Computed values

compound & system & functional & remark & log10 of the equilibrium fractional coverage by the intact molecule at 250 °C, ignoring reactions \\
\hline
unpassivated a-HfO$_2$ slab without adsorbates & tetrakis(tert-butoxo)hafnium adsorbed, 1.19 nm² cell, gas at 10 Pa & transition-state theory on optB88-vdW//r2SCAN+rVV10 & not checked against measurements; crowded by its periodic images; one patch of a glass that a learned potential made & 0.0 \\
bare ruthenium(0001) & (1,3-cyclohexadiene)(methylcyclopentadienyl)iridium adsorbed, 1.01 nm² cell, gas at 10 Pa & transition-state theory on rev-vdW-DF2//r2SCAN+rVV10 & this method missed its lab check on desorption; crowded by its periodic images; the adsorbed molecule has a nearly broken bond & 0.0 \\